Formula  Space group  Case  Functional  Result
TaZr2NbN4  P-6m2  -  PET-MAD-S 1.6 (machine-learned potential)  G_Hill 179.0 GPa; VRH Young's modulus 429.8 GPa; C11 483.1 GPa; C12 134.2 GPa; C13 95.90 GPa; C33 533.5 GPa
A-lanthanum sesquioxide  -  at 8 gigapascals  DFT-PBEsol  G_Hill 55.52 GPa; VRH Young's modulus 148.8 GPa; C11 264.1 GPa; C12 166.2 GPa; C13 118.8 GPa